Computed values

[rev-vdW-DF2] reaction Pt(CH3)2(cod)* → Pt(CH3)2* + cod* on Si-terminated PtSi(011) (axes b < a < c), cod: 1,5-cyclooctadiene (remark: this method missed its lab check; it probably has a faster way to split; DFT didn't follow the whole path; the saddle is mainly another motion than the bond's breaking): intrinsic activation energy of the surface step, from the adsorbed reactant = 1.01 eV, E_TS − E(gas-phase reactant) = -1.02 eV
[TASK] regular Si-Si bond near the interface of SiO2 on Si(001) under 1.5% biaxial tension, 1.6 Å into the Si from interface 1, at a site bonded to 1 O + 3 Si (remark: one site in one model; shallow levels aren't counted): single stable charge state over the full range of E_F in the Si gap = 0.00 e
[HSE06 on r²SCAN+rVV10 geometries] multilayer MoSe2 with 4 layers in AbA–BcB–CbC–BaB registry, atomic planes listed from the bottom, A/B/C for anions and a/b/c for cations (remark: not checked against measurements): mean on-site electrostatic potential of layer 2 with respect to that of layer 1 (layers labeled from the bottom) = -38.1 mV, mean on-site electrostatic potential of layer 3 with respect to that of layer 2 (layers labeled from the bottom) = -1.4 mV, mean on-site electrostatic potential of layer 4 with respect to that of layer 3 (layers labeled from the bottom) = -53.0 mV
[r²SCAN + T-matrix and Boltzmann transport] 4H-SiC (space group P63mc), Li on C's site, 4H polytype, quasi-cubic (k) C site, charge -1, Li relaxed off the site, like an interstitial beside a vacancy, no free-carrier scattering, 1e20 defects/cm³, averaged over directions (remark: this method missed its lab check on dopants that give free carriers; the defect's scattering is probably a little low): drop in κ_lat at T = 300 K = 53 %, defect contribution to the thermal resistivity at 300 K = 2.7 m K/kW
[r²SCAN+rVV10] 180° wall with an (100) wall plane in the polar o-phase (Pca2_1) of ZrO2, ε_biaxial = -2% in the plane perpendicular to the polar axis, tetragonal pattern preserved, polar layers in register (remark: not checked against measurements): domain wall energy = 251.7 mJ/m², rigid-wall hopping barrier for one step, O staying in its cation tetrahedron = 46.4 mJ/m², field that eliminates the Peierls barrier for rigid wall motion at 0 K, with oxygen retained in its cation tetrahedron = 3.9 MV/cm, difference in polarization between the two sides of the wall, O staying in its cation tetrahedron = 121.3 μC/cm2, expansion across the domain wall = -1 pm
[PBEsol ΔSCF on r²SCAN+rVV10 geometries] dried amorphous SiO2, with strained, exposed Si and 1.4 free OH per nm², surface Si atom (bonded to 4 O, and to N of the adsorbate; 1.4 Å below the adsorbate-free surface's top heavy atom) beside intact adsorbed trimethyl(pyrrolidino)silane, coverage 0.69 per nm² (remark: its lab check passed, but had no case like this; one small patch, and a learned potential made the glass; the surface is metastable, as it has a lower form): E_B(Si 2p3/2) (adsorbate-free surface E_vac = 0, calibrated to one experimental line) = 108.81 eV, Si 2p3/2 binding energy shift relative to the substrate peak = 0.24 eV
[HSE06] diamond cubic elemental silicon (space group Fd-3m), B-Cr pair (B_Si–Cr_i), ground-state structure at each charge state q: lowest principal value of the force dipole tensor at defect charge q = 0 (positive when it dilates the crystal) = -7.0 eV, middle principal value of the elastic dipole tensor P_ij at q = 0 (positive = expands the crystal) = -4.3 eV, highest principal component of the elastic dipole tensor, P_max (charge state 0, positive for expansion of the host) = -4.3 eV
[LAK on r²SCAN geometries] amorphous ternary oxide containing indium and gallium in a mole ratio of 3 to 1, O atom (bonded to 4 In; 3.30 Å from the defect) at an O vacancy holding two H (charge +2; as one H on metal and a hydroxyl; the missing O was bonded to 2 In and 2 Ga; nearest metals Ga at 2.0 Å, In at 2.2 Å, Ga at 2.2 Å, In at 2.7 Å and Ga at 3.4 Å) (remark: such values missed their lab check; a learned potential made the glass): ¹⁷O quadrupole coupling C_Q (eQV_zz/h) = 1.79 MHz
[ωB97X-D3(BJ)] the transition state of the gas-phase ligand exchange Ru(CH3)Cp(CO)2 + AlH3 → RuH(CH3)(CO)2 + AlH2Cp, singlet path, step 1 of 2: Ru-C internuclear distance for the bond broken in going from reactants to products = 2.27 Å, Mayer bond index of the Ru-C bond that the reaction cleaves = 1.24, Al-H internuclear distance for the bond broken in going from reactants to products = 1.60 Å, Mayer bond index of the Al-H bond that the reaction cleaves = 0.78, Ru–H distance (bond formed in the reaction) = 2.36 Å, Ru–H Mayer BO (bond made in the reaction) = 0.14
[r²SCAN+rVV10] Er-doped polar orthorhombic HfO2 (Pca2₁) with Er on 6.25% of cation sites and charge-compensating vacancies on 1.56% of O sites, biaxially strained (-2%) (111) film, one Hf30Er2O63 special quasi-random supercell, monodomain state, direction 1 the long axis and direction 3 the polar axis, with P measured from fluorite (remark: not checked against measurements): out-of-plane d33,f of a substrate-clamped film = -2.81 pm/V
[ωB97M-V/SMD//B3LYP-D4] second transition state in the aqueous cleavage of the Ge-Ge bond of GeH2(OH)-GeH3 (a cluster model of germanium) by OH⁻, 3 further explicit waters, etchant at 1 mol/L, associative path; at this point: Ge-Ge breaks: Ge-Ge Wiberg bond order (bond to the leaving group) = 0.23, intrinsic atomic orbital (IAO) charge on the Ge center = 1.09 e, IAO charge q(Ge) of the leaving atom = -0.34 e
[HSE06 on r²SCAN geometries] amorphous multicomponent oxide with In, Ga and Zn cations in a mole ratio of 3:1:1, O atom (bonded to 3 In and 1 Zn; to 2 In and 1 Zn without the defect; 1.91 Å from the defect) at an O vacancy holding one H (charge -1; as H on metal; the missing O was bonded to 2 In and 1 Zn; nearest metals In at 1.6 Å, In at 2.1 Å, In at 2.2 Å, Zn at 2.6 Å and Zn at 3.1 Å) (remark: such values missed their lab check; a learned potential made the glass; it may ionize in a larger cell; metals trap two of the electrons, and in HSE06 such forms are almost never as stable as charge +1): ¹⁷O quadrupole coupling C_Q (eQV_zz/h) = 3.79 MHz
[r²SCAN+rVV10] unsupported w-ZnO(10-10) film (P6_3mc, 6 cation layers), 2×1 supercell, 2 H2O adsorbed on each surface per 34 Å² cell (remark: not checked against measurements): deviation of the cation interplanar spacing d_1,2 from its bulk value (planes indexed from the surface, averaged over the two film surfaces) = 0.6 %, deviation of the cation interplanar spacing d_2,3 from its bulk value (planes indexed from the surface, averaged over the two film surfaces) = 0.1 %, deviation of the cation interplanar spacing d_3,4 from its bulk value (planes indexed from the surface, averaged over the two film surfaces) = 0.1 %
[r2SCAN] amorphous multicomponent oxide with In, Ga and Zn cations in a mole ratio of 5:1:6, O atom (of a hydroxyl; neighbours Zn at 2.14 Å (which has 4 O), In at 2.20 Å (6 O), In at 2.40 Å (6 O); H at 1.002 Å; 1.0 Å from the defect) at interstitial H (charge -1; as a hydroxyl; nearest metals In at 2.2 Å, Zn at 2.4 Å, Zn at 2.5 Å, In at 2.5 Å and In at 2.9 Å) (remark: not checked against measurements; a learned potential made the glass; metals trap two of the electrons, and in HSE06 such forms are almost never as stable as charge +1; includes a lasting rearrangement of the glass; without the cell's charged background, about 0.2 eV higher per unit of positive charge; with the core hole its sign may differ): ΔE_B(O 1s, initial state) with respect to the pristine-film O average = 0.73 eV, O 1s binding energy shift without final-state effects, relative to the same atom in the absence of the defect = 0.73 eV
[PBEsol ΔSCF on r²SCAN+rVV10 geometries] amorphous Al2O3 with a surface OH density of 7.2 nm⁻², C atom (bonded to 3 H and C; one of 3 alike) of intact adsorbed tBuOH, θ = 0.90 nm⁻² (remark: one small patch, and a learned potential made the glass; the surface is metastable, as it has a lower form): E_B(C 1s) (adsorbate-free surface E_vac = 0, calibrated to one experimental line) = 290.68 eV
[scalar-relativistic PBE0] Co–Nb pair (neutral atoms, isolated), lowest-energy electronic solution found, vs. two non-interacting atoms (remark: not checked against measurements): two-body interaction energy at 0.25 Å separation = 11202.0 eV, two-body interaction energy at 0.3 Å separation = 7259.5 eV, two-body interaction energy at 0.35 Å separation = 4842.8 eV, two-body interaction energy at 0.4 Å separation = 3374.8 eV, two-body interaction energy at 0.45 Å separation = 2408.8 eV, two-body interaction energy at 0.5 Å separation = 1756.8 eV
[DD-PBE0] an O vacancy holding two H in amorphous InGaZnO4 (remark: a learned potential made the glass; not checked against measurements; a larger cell would probably lower r2SCAN's barrier at some sites): standard deviation among sites of the lowest energy barrier for two metal-bonded hydrogen atoms to combine into H2 in a single hop (charge 0) = 0.17 eV
[r2SCAN] NbAs (space group I41md): bulk electronic density of states at E_F = 0.0452 states/(eV atom)
[DD-r²SCAN] β-Si3N4 (space group P63/m), P on Si's site, net spin 1 μB at charge -2 and 0 μB at charge -3 (remark: it has rearranged away from the named sites; one charge is never the lowest (negative U); such values missed their lab check): emission FWHM at 0 K for hole capture in charge state -3 = 0.66 eV
[rev-vdW-DF2] nitrogen interstitial in the subsurface region of Pt(111), least tightly bound of 2 adsorbed N per cell (4.2 per nm²), incorporated at its most favorable site 2.15 to 4.3 Å into the slab, with the others kept on the surface (remark: this method missed its lab check on pure metals; reference state: metastable, as a structure with two adatoms bonded lies lower): energy relative to adsorbed N = 1.11 eV
[ωB97M-V/SMD//B3LYP-D4 with no outer waters] aqueous conversion of [Cd(C2H4NO2)(H2O)4]⁺ (octahedral, singlet, ligand bound by 1 amine N and 1 carboxyl O) to [Cd(C2H4NO2)(H2O)5]⁺ (octahedral, singlet, ligand bound by 1 amine N), balanced by liquid water; ligand, in any protonation state: glycinate (remark: not checked against measurements): change in standard Gibbs free energy at 25 °C = 29.8 kJ/mol
[BEEF-vdW on rescaled rev-vdW-DF2 geometries] single Sn-for-Si substitution in the terminating Si plane of NbSi2(10-12) (remark: the same calculation in rev-vdW-DF2 missed its lab check on pure metals): substitutional defect formation energy with chemical potentials from solid α-Sn and solid Si = -0.08 eV, E_seg (vs. equivalent site 4.1 Å deep, negative when this site is preferred) = -1.73 eV
[HSE06 on r²SCAN+rVV10 geometries] Sn-doped antipolar orthorhombic Pbca ZrO2 with 18.8% of the cation sites occupied by Sn, σ = 0, single SQS configuration, Zr26Sn6O64 (remark: not checked against measurements): energy of the highest filled state with respect to the polar Pca2_1 phase's, with the anions as the alignment reference = -0.10 eV, E_CBM − E_CBM(polar Pca21 phase), aligned at the anions = -0.23 eV
[PBEsol on HSE06 geometries] amorphous SiO2 capped with amorphous Al2O3, O vacancy with added F (charge +1; 0.3 Å into the amorphous Al2O3 from the interface; nearest its centre are F at 0.0 Å, Si at 1.6 Å and Al at 2.0 Å) in a stack (remark: atoms' shifts narrowly missed their lab check; one small model of the interface; includes a wider rearrangement of the stack): initial-state O 1s core-electron binding energy shift (ΔCEBE) induced by the defect on one atom lying 2.7 Å from its centre, the 3rd of 3 classes at that radius from highest to lowest value = 0.42 eV, defect-induced chemical shift of the oxygen 1s binding energy (initial state, one atom, 2nd highest value among 3 environments at 2.7 Å from the defect centre) = 0.60 eV, initial-state ΔBE(O 1s) due to the defect (single atom, highest ΔBE of 3 site types 2.7 Å from defect center) = 0.67 eV, defect-induced initial-state Si 2p core-level shift for one atom 2.7 Å from the defect center = 0.67 eV, defect-induced initial-state O 1s core-level shift for one atom 2.9 Å from the defect center = 0.42 eV, defect-induced initial-state Al 2p binding-energy shift for one atom 3.4 Å from the defect center (lower-valued of 2 site types at that distance) = 0.44 eV
[r²SCAN+rVV10] unsupported (101) nanosheet comprising 5 cationic layers of t-Hf0.5Zr0.5O2 (P42/nmc), orientation referred to a 3.6 Å × 3.6 Å × 5.2 Å cell, cation planes alternately Hf and Zr, 1 surface O per 45 Å² on each face replaced with 2 Cl apiece (remark: not checked against measurements): effective coordination number (ECoN) of cation layer 1, counted from the surface (average of the two surfaces) = 6.0, effective coordination number (ECoN) of cation layer 2, counted from the surface (average of the two surfaces) = 6.8, effective coordination number (ECoN) of cation layer 3, counted from the surface (average of the two surfaces) = 6.8
[binary-encounter-Bethe (BEB) theory on Hartree-Fock orbitals with an ωB97M-V threshold] gaseous Co(CO)(NO)(SMe2), name: carbonyl(dimethyl sulfide)(nitrosyl)cobalt (remark: not checked against measurements; its ionization threshold is unsure; Hartree-Fock's electronic state may differ from DFT's; spin-contaminated): total electron impact ionisation cross-section at 50 eV = 14.2 Å², total electron impact ionisation cross-section at 70 eV = 15.8 Å², total electron impact ionisation cross-section at 100 eV = 16.0 Å², total electron impact ionisation cross-section at 200 eV = 13.7 Å², total electron impact ionisation cross-section at 500 eV = 8.60 Å², total electron impact ionisation cross-section at 1000 eV = 5.37 Å²
[HSE06 on r²SCAN+rVV10 geometries] La-doped polar orthorhombic HfO2 (Pca2₁) with La on 12.5% of cation sites and charge-compensating vacancies on 3.12% of O sites, zero pressure, single Hf28La4O62 SQS realization, uniform (no nucleation or domain walls) switching via Pbcm with through-plane O displacement past the cations (remark: includes an atom's hop to another site): theoretical bandgap (at the transition state) = 4.5 eV
[HSE06 ΔSCF on HSE06+D3(BJ) geometries] amorphous Al2O3 on monolayer WSe2, O atom (bonded to 2 Al at 1.68 Å with an angle of 119°; 2.0 Å into the amorphous Al2O3 from the interface) in a stack (remark: atoms' shifts narrowly missed their lab check; one small model of the interface): O 1s binding energy shift relative to the average inside the amorphous Al2O3 = -0.68 eV
[r²SCAN + Landauer transport] asymmetric 38.8° grain boundary (-8 -11 10)/(16 -5 -2) (Σ95) in CsCl-type NiAl (remark: this method missed its lab check on pure metals' clean boundaries; a form of nearly equal energy has another resistance): Sharvin-corrected specific resistance = 0.894 fΩ m², mean electron reflectivity seen from the (-8 -11 10) grain = 49.8 %, mean electron reflectivity seen from the (16 -5 -2) grain = 46.1 %, Landauer conductance per unit cross-sectional area = 0.5368 ×10¹⁵ S/m²
[ωB97X-D3(BJ)] gaseous ScCl3(AsH3)⁺, doublet, cation of: (arsine)trichloroscandium: distance between the central Sc atom and a coordinating Cl atom = 2.273 Å, distance between Sc and As = 2.933 Å, smallest As–Sc–Cl valence angle = 69 deg, θ_max(As–Sc–Cl) = 70 deg, min ∠Cl-Sc-Cl = 108 deg, largest Cl–Sc–Cl bond angle = 109 deg
[B2GP-PLYP-D3(BJ)//ωB97X-D3(BJ)] gas-phase dissociative ionization e⁻ + GeMe3(CH2tBu) → GeMe3⁺ + CH2tBu + 2 e⁻ (remark: not checked against measurements): minimum energy thermochemically required for the reaction at 0 K = 9.55 eV
[ωB97X-D3(BJ)] gaseous WHF⁻, quartet, anion of: fluorohydridotungsten (remark: a ground state's spin is unsure): stockholder (Hirshfeld) charge on W = -0.44 e, stockholder (Hirshfeld) charge on H = -0.22 e, stockholder (Hirshfeld) charge on F = -0.34 e, Hirshfeld spin population ρ_spin(W) = 2.91, Hirshfeld spin population ρ_spin(H) = 0.03, Hirshfeld spin population ρ_spin(F) = 0.06